First-principles data

We ran LDA on a film with its surfaces parallel to the (010) planes of Bi₂InSbTe₆ (about 10 Å thick (on the ordered crystal's own axes), with V for the outermost Sb) and found that its net moment is 0.19 μB/atom.
We ran r2SCAN on a (110) slab of FeCo₄ in #87 (13.2 Å film) and found that its net moment is 2.10 μB/atom.
We ran MS1 on Ta₂Cr₂MoFe in #12 and found that its net moment is 0.54 μB/atom.
When the (11-20) surface of RbErO2 in R-3m (3.4 Å film) is calculated with HSE06, the net moment is 0.75 μB/atom.
When a (100) slab of RhCo₂ in #129 (5.2 Å film) is calculated with PBEsol, the net moment is 1.42 μB/atom.
When Fe₇Co in #123 is calculated with vdW-DF2, the net moment is 2.29 μB/atom.
We ran rVV10 on a 2D sheet of VCdI₄ in #12 (2 layers) and found that its net moment is 0.50 μB/atom.
We ran HSE06 on a (010) slab of Y₂FeC₂ in #12 (10.0 Å film) and found that its net moment is 0.59 μB/atom.